{"compound": "wurtzite AlN", "space_group": "P6_3mc", "system": "defect pair of Ti incorporated on the Al sublattice and O incorporated on the N sublattice, charge -1, spin 3/2, about C1 symmetry, nucleus: Al with 1 O at 1.80 Å and 3 N at 1.86 to 1.88 Å, 3.21 Å from the atom with the most spin", "method": "PBEsol on HSE06 geometries", "remark": "the isotropic part lacks core polarization", "²⁷Al isotropic hyperfine coupling constant [MHz]": 11.1, "axial part b of the aluminum-27 hyperfine interaction (A∥ = A_iso + 2b) [MHz]": 0.52}
{"compound": "alpha-Al2O3", "system": "vanadium incorporated on the Al sublattice, charge +1, spin 1/2, about C1 symmetry, nucleus: Al with 6 O at 1.83 to 2.00 Å, 2.83 Å from the atom with the most spin", "method": "PBEsol on HSE06 geometries", "remark": "the isotropic part lacks core polarization", "²⁷Al isotropic hyperfine coupling constant [MHz]": 18.4, "axial part b of the aluminum-27 hyperfine interaction (A∥ = A_iso + 2b) [MHz]": 1.21}
{"compound": "C", "space_group": "Fd-3m", "system": "Al on C's site next to interstitial C, charge 0, spin 1/2, about C1 symmetry, nucleus: Al with 5 C at 1.79 to 2.24 Å, part of the defect, 4.11 Å from the atom with the most spin", "method": "HSE06", "remark": "the isotropic part lacks core polarization", "²⁷Al isotropic hyperfine coupling constant [MHz]": 1.45, "axial part b of the aluminum-27 hyperfine interaction (A∥ = A_iso + 2b) [MHz]": 1.21}
{"compound": "monoclinic Ga2O3", "system": "defect pair of Ca incorporated on the Ga sublattice and Al incorporated on the Ga sublattice, charge +1, spin 1, on the Ga site with 6 O at a mean 2.00 Å and the Ga site with 6 O at a mean 2.00 Å, about C1 symmetry, nucleus: Al with 6 O at 1.88 to 1.96 Å, part of the defect, 5.24 Å from the atom with the most spin", "method": "PBEsol on HSE06 geometries", "remark": "the isotropic part lacks core polarization", "²⁷Al isotropic hyperfine coupling constant [MHz]": -6.59, "axial part b of the aluminum-27 hyperfine interaction (A∥ = A_iso + 2b) [MHz]": 0.35}
{"compound": "ordered Hf0.5Zr0.5O2", "space_group": "Pc", "system": "defect pair of Y incorporated on the Zr sublattice and Al incorporated on the Hf sublattice, polar orthorhombic phase, Hf and Zr in alternate (001) planes, charge -1, spin 1/2, about C1 symmetry, nucleus: Al with 6 O at 1.91 to 2.02 Å, part of the defect, 1.93 Å from the atom with the most spin", "method": "r2SCAN on HSE06 geometries", "remark": "this charge is never the stable one; the isotropic part lacks core polarization", "²⁷Al isotropic hyperfine coupling constant [MHz]": -25.2, "axial part b of the aluminum-27 hyperfine interaction (A∥ = A_iso + 2b) [MHz]": 0.81}
{"compound": "wurtzite GaN", "space_group": "P6_3mc", "system": "defect pair of Mg incorporated on the Ga sublattice and Al incorporated on the Ga sublattice, charge 0, spin 1/2, about C1 symmetry, nucleus: Al with 4 N at 1.85 to 1.91 Å, part of the defect, 3.8 Å from the atom with the most spin", "method": "HSE06", "remark": "may not be the lowest state of this charge; not fully relaxed; the cell is far too small for this state; the isotropic part lacks core polarization", "²⁷Al isotropic hyperfine coupling constant [MHz]": -4.21, "axial part b of the aluminum-27 hyperfine interaction (A∥ = A_iso + 2b) [MHz]": 0.06}
{"compound": "4H-SiC", "space_group": "P63mc", "system": "Al on Si's site next to Al on Si's site, 4H polytype, charge -1, spin 1/2, on the hexagonal site of Si and the hexagonal site of Si, about Cs symmetry, nucleus: Al with 4 C at 1.96 to 2.01 Å, part of the defect, 2.0 Å from the atom with the most spin, mean of 2 alike", "method": "HSE06", "remark": "the isotropic part lacks core polarization", "²⁷Al isotropic hyperfine coupling constant [MHz]": -34.2, "axial part b of the aluminum-27 hyperfine interaction (A∥ = A_iso + 2b) [MHz]": 9.18}
{"compound": "Si2N2O", "space_group": "Cmc2_1", "system": "defect pair of an O-on-N antisite and Al incorporated on the Si sublattice, charge +1, spin 1/2, about C1 symmetry, nucleus: Al with 2 O at 1.67 to 1.85 Å and 2 N at 1.78 to 1.90 Å, part of the defect, 1.9 Å from the atom with the most spin", "method": "PBEsol on HSE06 geometries", "remark": "the isotropic part lacks core polarization", "²⁷Al isotropic hyperfine coupling constant [MHz]": -15.9, "axial part b of the aluminum-27 hyperfine interaction (A∥ = A_iso + 2b) [MHz]": 0.40}
{"compound": "B1 MgO", "system": "defect pair of Ti incorporated on the Mg sublattice and Al incorporated on the Mg sublattice, charge +1, spin 1, about C2v symmetry, nucleus: Al with 6 O at 1.95 to 1.97 Å, part of the defect, 3.0 Å from the atom with the most spin", "method": "DD-PBE0 on HSE06 geometries", "remark": "the isotropic part lacks core polarization", "²⁷Al isotropic hyperfine coupling constant [MHz]": 9.56, "axial part b of the aluminum-27 hyperfine interaction (A∥ = A_iso + 2b) [MHz]": 0.65}
{"compound": "HfSiO4", "space_group": "I4_1/amd", "system": "defect pair of a Si-on-Hf antisite and Al incorporated on the Si sublattice, charge -2, spin 1/2, about C1 symmetry, nucleus: Al with 4 O at 1.72 to 1.75 Å, part of the defect, 3.34 Å from the atom with the most spin", "method": "PBEsol on HSE06 geometries", "remark": "the isotropic part lacks core polarization", "²⁷Al isotropic hyperfine coupling constant [MHz]": 1.95, "axial part b of the aluminum-27 hyperfine interaction (A∥ = A_iso + 2b) [MHz]": 0.68}